Calculated properties

Task: estimate the r2SCAN on HSE06 geometries result for Ti at the Hf position neighboring S at the O position in m-HfO2 (charge -2, spin 1, on the O site with 3 Hf at a mean 2.08 Å, about C1 symmetry, nucleus: Hf with 6 O at 2.02 to 2.29 Å and 1 S at 2.51 Å, 3.46 Å from the atom with the most spin).
Answer: local spin population from Voronoi analysis 0.012 electrons